DFT results

Within DFT (r2SCAN), CrB-type VB is found to have a density ρ of 5.72 g/cm^3, a cohesive energy of 6.35 eV per atom and a density of states at the Fermi level of 0.284 per eV per atom. Experiment gives it a density of 5.44 g/cm³ (CrB type, pycnometry).
Within DFT (r2SCAN), Au3Sn (I4/mmm) is found to have a density ρ of 15.50 g/cm^3, an E_compound − E_competing phases of 76 meV/atom, a cohesive energy of 3.37 eV per atom and a density of states at the Fermi level of 0.25 per eV per atom.
Within DFT (r2SCAN), Mn2In2O7 (Fd-3m) is found to have a density ρ of 6.53 g/cm^3, an E_compound − E_competing phases of -15 meV/atom and a cohesive energy of 4.78 eV per atom.
WTi12Zr3Ba16O48 (#160) was studied in r²SCANh, where its density ρ equals 6.25 g/cm^3 and its E_compound − E_competing phases equals 11 meV/atom.
Within DFT (r2SCAN), Pd16B3 (C2/c) is found to have a density ρ of 10.91 g/cm^3, an E_compound − E_competing phases of 0 meV/atom, a cohesive energy of 4.65 eV per atom and a density of states at the Fermi level of 0.33 per eV per atom.
Na2KAsO4 (#121) was studied in DFT (r2SCAN), where its density ρ equals 3.14 g/cm^3 and its cohesive energy equals 4.03 eV per atom.
Al4Co5Tc (#123) was studied in DFT (r2SCAN), where its density ρ equals 7.06 g/cm^3, its E_compound − E_competing phases equals 59 meV/atom, its cohesive energy equals 4.81 eV per atom and its density of states at the Fermi level equals 0.36 per eV per atom.
Within r²SCAN+rVV10, BiRbS2 (#166) is found to have a density ρ of 5.25 g/cm^3, an E_compound − E_competing phases of -54 meV/atom and a cohesive energy of 3.32 eV per atom.